First-principles data

the first intermediate in the aqueous cleavage of the Si-O bond of SiF3-OSi(OH)3 (a cluster model of SiO2) by water (helped by HF), 3 further explicit waters, etchant at 1 mol/L, associative path; at this point: adduct by B3LYP-D4/C-PCM -> Si-O distance (bond to the leaving group) 1.627 Å
atomic Br adsorbed on Mo/Si-terminated tetragonal MoSi2(110) by optB88-vdW//rev-vdW-DF2 (remark: the same calculation in rev-vdW-DF2 missed its lab check on binding energies) -> harmonic free energy of adsorption at 10 Pa (200 °C) -2.34 eV, harmonic free energy of adsorption at 10 Pa (300 °C) -2.14 eV, harmonic free energy of adsorption at 10 Pa (400 °C) -1.94 eV
4H-SiC, oxygen incorporated on the carbon sublattice paired with a silicon vacancy, 4H polytype, charge -2, on the Si site with 4 C at 1.88 to 1.89 Å and the C site with 4 Si at 1.88 to 1.90 Å, atom: Si with 1 O at 1.83 Å and 3 C at 1.85 to 1.87 Å, 1.8 Å from the defect by HSE06 ΔSCF on r2SCAN geometries (remark: such values missed their lab check; the frozen core may make Si's shifts 10 to 20% too large) -> core-level Si 2p binding-energy shift (relative to the same site in the perfect crystal) 0.54 eV, core-level Si 2p binding-energy shift (relative to the mean over Si's sites in the perfect crystal) 0.52 eV
transfer of one hydrogen atom from adsorbed MoO(NH)(OH) to the Mo/N-terminated β-Mo2N(001) surface to leave adsorbed MoO(OH)N by harmonic transition-state theory on r2SCAN+rVV10//rev-vdW-DF2 (remark: the same calculation in rev-vdW-DF2 missed its lab check on barriers) -> log10 of the forward rate constant in s⁻¹ (200 °C) 4.4, log10 of the forward rate constant in s⁻¹ (300 °C) 5.9, log10 of the forward rate constant in s⁻¹ (400 °C) 7.0, log10 of the backward rate constant in s⁻¹ (300 °C, per site at unit coverages) 2.6
InGaZnO4 (amorphous, low density, 5.24 g/cm³), O atom (bonded to 1 In and 2 Ga at 1.81 to 2.23 Å), quenched sample no. 3, free of defects by r2SCAN (remark: such values missed their lab check; a learned potential made the glass) -> quadrupole coupling C_Q of ¹⁷O 5.24 MHz, field-gradient asymmetry η 0.39
RuAl(100) slab with one Rh atom substituted at the Ru site 1.3 Å below its Al-terminated surface by rev-vdW-DF2 -> height of Rh above the clean surface's top atoms -1.27 Å, displacement of Rh from the lattice site 0.01 Å, distance from Rh to the nearest Al 2.49 Å, distance from Rh to the nearest Ru 2.97 Å, Bader charge of Rh -2.17 e, largest displacement of a host atom 0.03 Å
electron ionization of gaseous SrBr with loss of a neutral bromine atom to leave Sr⁺ + 2e⁻ by B2GP-PLYP-D3(BJ)//ωB97X-D3(BJ) (remark: not checked against measurements) -> thermochemical threshold energy at 0 K 9.38 eV
TiAl in P4/mmm, tetragonal, free-standing (001) slab, 3.05 nm thick,, indices of the four-atom cell, 15 atomic layers, both faces Al-terminated, 300 K, current along [100] by r2SCAN (remark: not checked against measurements) -> ballistic conductance per width 28.5 G₀/nm, ballistic conductance per cross-sectional area 0.724 ×10¹⁵ S/m², ratio to the bulk's ballistic conductance per area 0.849, ratio to the bulk's conductivity (at the same constant relaxation time) 0.780
ZnF2(110), reaction Zn* + 2 F* + 2 H(Me2amd)(g) → Zn vacancy + Zn(Me2amd)2(g) + 2 HF(g) (Me2amd = N,N'-dimethylacetamidinate) at a top Zn atom (originally bonded to 5 F), 1.65 nm² cell by r2SCAN+rVV10 (remark: this method missed its lab check on which materials etch) -> overall reaction energy per atom removed 3.95 eV
aqueous conversion of [Ce(C6H4O2)(H2O)7]⁺ (tricapped trigonal prismatic, doublet, ligand bound by 2 phenolic O) to [Ce(C6H4O2)(H2O)5]⁺ (capped trigonal prismatic, doublet, ligand bound by 2 phenolic O), balanced by liquid water; ligand, in any protonation state: catecholate by LC-ωPBE-D3(BJ)/SMD//B3LYP-D4 with no outer waters (remark: not checked against measurements) -> standard Gibbs energy change at 25 °C -20.6 kJ/mol
amorphous Al2O3 with 7.2 OH per nm², reaction Ru(C6H6)(chd) → Ru(C6H6)* + chd (with further changes of bonds; Ru(C6H6)(chd) = (benzene)(1,3-cyclohexadiene)ruthenium), 1.11 nm² cell by r2SCAN+rVV10 (remark: one patch of a glass that a learned potential made; other bonds change too; the slab has a lower form) -> length of the new Ru-O bond in the product 2.09 Å
unpassivated germanium (100) in the p(2×2) tilted-dimer structure, Cl atom (bonded to Hf; one of 3 alike) of intact adsorbed HfCl4, coverage 0.78 × 10¹⁴ cm⁻² by r2SCAN ΔSCF on r2SCAN+rVV10 geometries (remark: not checked against measurements) -> core-level Cl 2p3/2 binding-energy shift (relative to Cl bonded to Hf in gaseous HfCl4) -2.82 eV, initial-state part of the Cl 2p3/2 shift (relative to Cl bonded to Hf in gaseous HfCl4) -0.81 eV, final-state (screening) part of the Cl 2p3/2 shift (relative to Cl bonded to Hf in gaseous HfCl4) -2.01 eV
Ag segregant at the N-terminated Cu(111)/WC-type TaN(0001) coincidence interface, solute occupying an Cu site 0.8 Å from the interface plane, one per 0.66 nm², surface cells matched 4:3, rotated by 30°, TaN strained -0.6% and -0.6% by r2SCAN (remark: not checked against measurements; an idealized interface, with no sites tried inside the TaN) -> segregation energy from a substitutional site in bulk Cu (negative if bound) 0.31 eV
the gas-phase dissociation NEt2⁻ → NEt⁻ + C2H5, parent molecule: diethylaminyl radical by ωB97M-V//ωB97X-D3(BJ) (remark: not checked against measurements) -> dissociation energy at 0 K 3.58 eV
paired Gd_Hf and V_O at the 180° DW on (010) in o-Hf0.5Zr0.5O2 (Pca2_1), wall: locally Pbca with tetragonal pattern reversed and polar layers in register, cation order: alternating planes along c, charge: +1, defect positions: (0, 0, 0) and (0.25, -0.25, -0.25) in nonpolar parent cell, site: O (CN 3), wall area per complex: 53 Å², wall motion: O crosses cation plane by LDA on r2SCAN+rVV10 geometries (remark: not checked against measurements) -> barrier for the same area of wall without the defect 0.766 eV
CH3NH adsorbate on Ru(0001) by optB88-vdW//rev-vdW-DF2 (remark: the same calculation in rev-vdW-DF2 missed its lab check) -> formation energy (against CH4(g), NH3(g) and H2(g)) 0.08 eV
amorphous indium-gallium oxide (1:2 In:Ga), O atom (bonded to 1 In and 2 Ga at 1.83 to 2.44 Å), quenched sample no. 2, free of defects by r2SCAN with semicore states (remark: such values missed their lab check; a learned potential made the glass) -> quadrupole coupling C_Q of ¹⁷O 4.64 MHz
LaRh3Ga2 in P6/mmm, hexagonal, structure optimized with r2SCAN by HSE06 + Boltzmann transport with a constant mean free path (remark: the same calculation in r2SCAN missed its lab check; may not be converged; so anisotropic that a polycrystal's value can lie far from the mean) -> ordinary weak-field Hall coefficient at 295 K (negative if electron-like) (field along a) -0.442 ×10⁻¹⁰ m³/C, ordinary weak-field Hall coefficient at 295 K (negative if electron-like) (field along c) 9.58 ×10⁻¹⁰ m³/C, ordinary weak-field Hall coefficient at 295 K (negative if electron-like) (averaged over directions) 2.90 ×10⁻¹⁰ m³/C
reaction Co(Me-amd)2(g) + Al(N(CH3)2)3(g) → CoAl(s) + 3 CH3NCH2(g) + 2 CH3CN(g) + C2H4(g) + 2 HCN(g) + 9/2 H2(g), Me-amd: N,N'-dimethylacetamidinate by ωB97M-V with measured sublimation enthalpies and rev-vdW-DF2's formation energy of the solid (remark: this method missed its lab check) -> reaction enthalpy at 298 K 6.69 eV
amorphous In-Ga-Zn oxide (In:Ga:Zn = 4:2:3), In atom (neighbours O at 2.02, 2.13, 2.17, 2.26 and 2.31 Å; H at 1.92 Å; nearest metal Ga at 3.10 Å; 1.92 Å from the defect) at an O vacancy holding one H (charge +1; as H on metal; the missing O was bonded to 3 In and 1 Zn; nearest metals In at 2.1 Å, In at 2.3 Å, Zn at 2.3 Å, In at 2.4 Å and Zn at 3.2 Å) by HSE06 ΔSCF on r2SCAN geometries (remark: not checked against measurements; a learned potential made the glass; without the cell's charged background, about 0.2 eV higher per unit of positive charge) -> core-level In 3d binding-energy shift (relative to its element's mean in the defect-free film) -0.04 eV
InP, antimony incorporated on the indium sublattice, net charge +2 per defect, number density 1 x 10^20/cm^3, scattering by free charge carriers excluded by r2SCAN + T-matrix and Boltzmann transport (remark: this method missed its lab check on dopants that give free carriers; the defect's scattering is probably a little low) -> lattice thermal conductivity at 200 K 59.8 W/(m K), lattice thermal conductivity at 400 K 30.2 W/(m K), lattice thermal conductivity at 600 K 19.1 W/(m K)
AlN in P6_3mc, hexagonal, ordered alloy with phosphorus at a site fraction x = 1/8 on the nitrogen sublattice, wurtzite phase, neutral Al8N7P cell with P3m1 symmetry, under uniaxial tensile stress in the [0001] direction by r2SCAN -> strain energy (at 11.9% tensile strain) 140.6 meV/atom, strain energy (at 12.5% tensile strain) 153.7 meV/atom
the gas-phase reaction TeH(OtBu) → Te + tBuOH by ωB97M(2)//PBE0-D3(BJ) (remark: not checked against measurements; the products need a change of spin) -> activation enthalpy at 298 K (one step) 156.8 kJ/mol
Heusler Rh2CuSn by RPBE (remark: not checked against measurements) -> Fermi surface area summed over both spins 21.6 Å⁻², mean Fermi velocity 6.52 ×10⁵ m/s, density of states at the Fermi level 0.456 states/(eV atom)
layer of atomic O on the Rh(100) surface, 10.4 × 10¹⁴ O atoms/cm² by rev-vdW-DF2 (remark: this method missed its lab check on pure metals; the layer reconstructs the surface, and other reconstructions may be lower) -> mean adsorption energy per O atom (O taken from gaseous H2O minus H2, negative if exothermic) 0.57 eV
amorphous indium gallium zinc oxide with an atomic ratio of In:Ga:Zn = 3:1:1, O atom (neighbours Ga at 1.90 Å (which has 4 O), In at 2.22 Å (6 O), In at 2.32 Å (6 O)), sample 4, generated by quenching, no defect introduced, smeared by 1 eV, energy axis anchored to the peak position measured for ZnO by LAK with a full core hole on r2SCAN geometries (remark: such values missed their lab check; a learned potential made the glass) -> onset of the O K-edge absorption (where the cross-section reaches 0.25 Mb) 531.59 eV, centroid of the O K-edge absorption (over 528 to 548 eV) 538.10 eV, peak energy of the O K-edge absorption (1st of 3 peaks) 533.5 eV, peak energy of the O K-edge absorption (2nd of 3 peaks) 537.2 eV, peak energy of the O K-edge absorption (3rd of 3 peaks) 543.5 eV
PtAl in P2_13, cubic, substitutional C (C_Pt) in the off-centre configuration by RPBE (remark: not checked against measurements) -> formation energy relative to that of C's most stable site (extreme Pt-rich limit, where a native defect costs no energy) 1.71 eV, formation energy relative to that of C's most stable site (extreme Al-rich limit, where a native defect costs no energy) 0.00 eV, formation energy relative to that of C's most stable site (chemical potentials midway between their two extremes) 0.61 eV
the reaction Ti(NH)Cl* → Ti(HCl)N* on N/Ti-terminated TiN(100) by rev-vdW-DF2 (remark: this method missed its lab check; probably too high; no saddle, and the path may rise further; a reactant or product has no intact minimum) -> energy of the proposed path's top above the adsorbed reactant 2.96 eV
TaN in P-6m2, hexagonal, aluminum diffusion by exchange with a vacancy, on the N sublattice, in a pair with one N vacancy by r2SCAN (remark: this method missed its lab check; may not be converged with the cell's size; an upper bound) -> activation energy of diffusion at a fixed vacancy concentration 3.32 eV
W in Im-3m, cubic, free-standing [110] NW (diameter 0.6 nm), 8 atoms per unit cell by PBEsol on rescaled r2SCAN geometries -> largest atomic magnetic moment 0.14 μB, lowest atomic magnetic moment (negative if opposed to the largest) 0.02 μB, net sum of the atomic magnetic moments (per 8-atom cell) 0.64 μB
reaction Ir(acac)(CO)2* → Ir(CO)2* + acac* on Ir(111) precovered with 1.2 acac per nm², 1.61 nm² cell, acac: acetylacetonate by harmonic transition-state theory on rev-vdW-DF2 (remark: this method missed its lab check on clean surfaces' barriers; the saddle has no imaginary mode on a rigid slab; DFT didn't follow the whole path; may be too fast, as any rise to the separated fragments isn't counted) -> log10 of the forward rate constant in s⁻¹ (200 °C) 1.6, log10 of the forward rate constant in s⁻¹ (300 °C) 3.4, log10 of the forward rate constant in s⁻¹ (400 °C) 4.7, log10 of the reaction probability per collision from the gas (300 °C, if the layer doesn't block it) 0.0
zinc blende ZnO doped with 50% Ca on the cation sites, stress-free, Zn24Ca24O48 SQS supercell, one configuration by r2SCAN+rVV10 -> effective coordination number of Zn 4.0, mean bond length of Zn 1.990 Å, effective coordination number of Ca 4.0, mean bond length of Ca 2.220 Å, effective coordination number of O 3.7, mean bond length of O 2.073 Å